Relaxed structures from a DFT study of Ta on Hf's site next to Y on Hf's site in HfO2 (Pca21)

They can include metastable forms, forms that only their symmetry keeps from distorting, and reference structures, such as a clean host or a free molecule. Many lattices were held, and may come from another functional. Learned potentials proposed many of the starting structures, and made any amorphous part.

A supercell with the defect (46 Hf, 96 O, 1 Ta and 1 Y atoms, charge +1, net moment 1 μB), relaxed in HSE06:
144
Lattice="-5.2461 -10.0602 5.0588 -5.2461 5.0301 -10.1176 5.2461 -5.0301 -10.1176" pbc="T T T"
Hf -0.157 -1.197 -17.718
O -1.377 0.18 -16.471
O -1.402 -4.828 -16.443
O -0.691 -2.164 -15.894
Hf -2.432 -6.181 -15.172
Hf 0.182 -3.859 -15.172
Hf -2.444 -1.177 -15.182
O -3.773 -5.144 -13.954
O -1.187 -4.86 -13.916
O -3.827 -0.182 -13.919
O -1.212 0.176 -13.905
O -4.529 -8.038 -13.523
O -1.941 -7.201 -13.368
O -4.545 -2.851 -13.365
O 0.711 -2.86 -13.364
O -1.91 -2.172 -13.377
Hf -2.787 -8.917 -12.676
Y -5.37 -6.209 -12.675
Hf -0.174 -6.207 -12.64
Hf 2.446 -3.853 -12.645
Hf -2.787 -3.841 -12.627
Hf -0.18 -1.194 -12.617
Hf -2.792 1.183 -12.64
O -3.991 -10.286 -11.397
O -1.413 -9.865 -11.382
O 1.226 -5.228 -11.386
O -1.385 -4.83 -11.382
O 3.857 -4.815 -11.367
O -4.034 -0.164 -11.387
O -1.411 0.193 -11.376
O -3.973 -5.154 -11.318
O -3.474 -7.824 -10.928
O 1.908 -2.854 -10.853
O -0.753 -7.214 -10.849
O -3.335 -2.812 -10.841
O -5.951 -2.152 -10.821
O -0.706 -2.17 -10.824
O -3.344 2.189 -10.844
O -6.123 -7.34 -10.737
Hf -2.424 -11.257 -10.118
Hf -5.025 -9.014 -10.083
Hf 0.163 -8.879 -10.121
Hf -2.464 -6.183 -10.12
Hf 2.797 -6.209 -10.129
Hf 0.177 -3.862 -10.109
Hf -5.063 -3.836 -10.099
Hf -2.451 -1.16 -10.101
Hf -5.079 1.169 -10.115
O -3.823 -10.267 -8.852
O -1.211 -9.874 -8.863
O 1.428 -5.218 -8.864
O -1.218 -4.853 -8.857
O 4.096 -4.837 -8.914
O -3.845 -0.19 -8.855
O -6.47 0.197 -8.855
O -3.844 -5.225 -8.826
O -6.456 -4.832 -8.829
O -1.219 0.192 -8.842
O -1.894 -12.239 -8.305
O -4.535 -7.902 -8.331
O 0.708 -7.883 -8.317
O -1.92 -7.214 -8.32
O 3.335 -7.181 -8.313
O -4.537 -2.855 -8.29
O 0.687 -2.885 -8.278
O -7.169 -2.154 -8.295
O -1.918 -2.166 -8.29
O -4.536 2.148 -8.299
O -7.183 -7.161 -8.24
Hf -0.155 -11.215 -7.611
Hf -2.784 -8.888 -7.566
Hf 2.448 -8.877 -7.59
Hf -5.414 -6.217 -7.57
Hf -0.177 -6.206 -7.581
Hf -2.798 -3.858 -7.572
Hf 2.465 -3.86 -7.615
Hf -8.028 -3.826 -7.563
Hf -5.418 -1.163 -7.586
Hf -0.175 -1.181 -7.575
Hf -2.791 1.16 -7.579
O 1.22 -10.265 -6.33
O -4.037 -10.243 -6.32
O -1.396 -9.943 -6.343
O -9.338 -5.159 -6.289
O -4.035 -5.219 -6.308
O 1.219 -5.192 -6.326
O -6.669 -4.853 -6.312
O -1.409 -4.851 -6.32
O -4.028 -0.198 -6.324
O -1.404 0.18 -6.315
O -3.318 -7.9 -5.777
O 1.913 -7.873 -5.802
O -5.931 -7.207 -5.757
O -0.713 -7.212 -5.789
O -3.316 -2.865 -5.76
O 2.046 -2.825 -5.789
O -5.966 -2.181 -5.79
O -0.66 -2.178 -5.757
O -3.312 2.151 -5.769
O -0.656 -12.335 -5.747
O -8.596 -2.89 -5.743
Ta 0.19 -13.922 -5.076
Hf -5.071 -3.853 -5.052
Hf -2.477 -11.229 -5.034
Hf -5.071 -8.897 -5.041
Hf 0.175 -8.885 -5.048
Hf -7.671 -6.231 -5.048
Hf -2.453 -6.21 -5.045
Hf 0.168 -3.884 -5.039
Hf -2.444 -1.173 -5.048
O -3.86 -10.272 -3.78
O -1.29 -9.792 -3.846
O -9.079 -5.272 -3.826
O -3.837 -5.217 -3.79
O -6.457 -4.844 -3.79
O -1.202 -4.836 -3.802
O -3.826 -0.19 -3.798
O -1.211 0.182 -3.786
O -1.971 -12.278 -3.322
O 0.719 -2.844 -3.274
O -4.527 -7.895 -3.242
O -7.154 -7.206 -3.242
O -1.927 -7.17 -3.219
O -4.547 -2.86 -3.249
O -1.918 -2.166 -3.234
Hf -2.78 -8.889 -2.52
Hf -5.405 -6.206 -2.529
Hf -0.169 -6.205 -2.513
Hf -2.803 -3.858 -2.523
Hf -0.189 -1.185 -2.524
O -4.034 -5.213 -1.265
O -1.412 -4.831 -1.268
O -4.037 -10.241 -1.238
O -1.424 -9.857 -1.204
O -3.331 -7.887 -0.7
O -5.942 -7.196 -0.721
O -3.342 -2.855 -0.725
O -0.711 -2.171 -0.726
Hf -5.079 -8.871 0.018
Hf -2.454 -6.198 -0.001
Hf -2.5 -11.132 0.07
O -3.852 -10.221 1.317
O -3.847 -5.214 1.26
O -4.528 -7.878 1.818
